{"compound": "AlIn2Si3C3N3", "space_group": "P31m", "method": "hybrid DFT (HSE06)", "mean electron mass [electron masses]": 0.30}
{"compound": "Ti2TaNi2Al5", "space_group": "P4/mbm", "method": "EAM (force field)", "remark": "doubtful: it relaxed to a cell whose proportions differ from the given one's by over 8%; without LO-TO splitting", "top optical phonon [cm⁻¹]": 332}
{"compound": "Sn2SrTe3", "space_group": "C2/m", "system": "(010) surface, 20.5 Å film", "method": "HISS", "calculated band gap [eV]": 0.44}
{"compound": "HgS3Zn2", "space_group": "Cmc2_1", "method": "hybrid DFT (HSE06)", "shear modulus (Hill average) [GPa]": 27.96, "Young's modulus (Hill average) [GPa]": 73.91, "Poisson's ratio (Hill average)": 0.322, "longitudinal speed of sound in a polycrystal [km/s]": 4.422, "transverse speed of sound in a polycrystal [km/s]": 2.267, "elastic Debye temperature [K]": 270.8}
{"compound": "Ca2Pd3Sb2", "space_group": "C2/m", "system": "neutral Pd vacancy (6-fold site), 28-atom cell, from the pure elements", "method": "DFT (PBEsol)", "defect formation energy [eV]": 1.32}
{"compound": "1T'-tungsten telluride", "space_group": "P2_1/m", "system": "2D slab, 1 layer", "method": "r²SCAN+D3(BJ)", "density of states within about 0.2 eV of the Fermi level [states/eV per atom]": 0.132}
{"compound": "Ta8Zn", "system": "film, in (110) orientation,, about 14 Å thick, with Nb for the outermost Ta", "method": "hybrid DFT (HSE06)", "work function [eV]": 4.81}
{"compound": "CaZn", "space_group": "P63/mmc", "system": "Mg substituting for Ca, 25% Mg", "method": "DFT (PBEsol)", "density of states within about 0.4 eV of the Fermi level [states/eV per atom]": 0.632}
{"compound": "PdSO4", "space_group": "C2/c", "system": "As substituting for O (site 2 of 2), 1 in 32", "method": "hybrid DFT (HSE06)", "calculated widest gap near the Fermi level [eV]": 2.010, "calculated gap between filled and empty levels [eV]": 2.010, "net spin moment of the cell [μB]": 1, "largest spin moment on one atom [μB]": 0.402}
{"compound": "Mg3MoO6", "space_group": "R3", "system": "Sb on the Mg site (site 1 of 3), 1 in 21", "method": "vdW-DF2", "remark": "doubtful", "net spin moment of the cell [μB]": 0.263, "largest spin moment on one atom [μB]": 0.043}
{"compound": "NbRh", "system": "film, in (001) orientation,, about 11 Å thick", "method": "HISS", "calculated band gap [eV]": 0.00}
{"compound": "Ba3NSn", "space_group": "P6_3/mmc", "system": "(11-20) surface, 15.1 Å film", "method": "DFT (r2SCAN)", "density of states within about 0.2 eV of the Fermi level [states/eV per atom]": 0.882}